First-principles data

HSE run on α-quartz silica, Na_i-Mg_Si associate (remark: the host may rearrange around Mg_Si(0)) finished: E_bind (isolated defects minus complex) for neutral defects = 6.85 eV
CCSD(T) embedded in RPA+ run on GeSi, interstitial H diffusion, ordered zinc-blende, 1+ charge state (remark: The region's orbitals weren't clearly set apart from the rest in both structures, so the two regions may not be alike; The program warned of embedding_orbital_count_uncertain) finished: 3D migration barrier = 0.61 eV
r²SCAN run on AgNiO8S2 (010) (P-1), terminated by O (out of SO), with S (out of SO) and O beneath finished: perpendicular relaxation of the outermost oxygen atoms away from the slab's central plane = -0.10 angstrom
r²SCAN run on AlFeLa3S7 (11-20) (P63), La-terminated, with La beneath, from the bulk band edges finished: electron affinity (EA) = 2.64 eV
r²SCAN+rVV10 with HSE06 band edges run on BBiS4Sn (P21), V_S, site 2a at 0.1 0.48 0.92 (remark: further charges may be stable) finished: zero-phonon line for electron capture in charge state +1 = 1.24 eV, relaxation energy for electron capture in charge state +1 = 0.57 eV, average phonon energy ⟨ħω⟩ for electron trapping at a defect of charge +1 = 17 meV, lower bound on the Huang–Rhys factor S for electron capture in charge state +1 = 32.7, classical CC-diagram barrier to nonradiative electron trapping by a defect of charge +1 = 0.20 eV, photoluminescence peak energy for radiative recombination of a conduction-band electron with the defect in charge state +1 = 0.67 eV
r²SCAN run on CsCl-type IrGa (Pm-3m), (111) surface, ending in half a plane of Ga over Ir finished: perpendicular relaxation of the outermost gallium atoms away from the slab's central plane = -0.18 angstrom
r²SCAN+rVV10 with HSE06 band edges run on Ge7SnTe8 (R3m), V_Ge, site 3a at 0 0 0.5 (remark: Its formation energy is below zero at every Fermi level, so either the crystal takes up this defect in bulk, or a competing phase that would limit it isn't listed) finished: transition level ε(0/-) measured from the VBM = 0.00 eV, transition level ε(0/-) measured down from the CBM = 0.55 eV, transition level ε(-/2-) measured from the VBM = 0.00 eV, transition level ε(-/2-) measured down from the CBM = 0.55 eV
HSE run on α-Al2O3 (R-3c), C on Al's site next to Mg on Al's site finished: E_bind (isolated defects minus complex) for (C_Al-Mg_Al) (q = +3) formed from C_Al (q = +2) + Mg_Al (q = +1) = 0.88 eV, E_bind (isolated defects minus complex) for (C_Al-Mg_Al) (q = +2) formed from C_Al (q = +2) + Mg_Al (q = 0) = 1.08 eV, E_bind (isolated defects minus complex) for (C_Al-Mg_Al) (q = +1) formed from C_Al (q = +1) + Mg_Al (q = 0) = 1.11 eV, E_bind (isolated defects minus complex) for (C_Al-Mg_Al) (q = 0) formed from C_Al (q = +1) + Mg_Al (q = -1) = 0.82 eV, E_bind (isolated defects minus complex) for (C_Al-Mg_Al) (q = -1) formed from C_Al (q = 0) + Mg_Al (q = -1) = 0.36 eV, E_bind (isolated defects minus complex) for (C_Al-Mg_Al) (q = -2) formed from C_Al (q = -1) + Mg_Al (q = -1) = -0.06 eV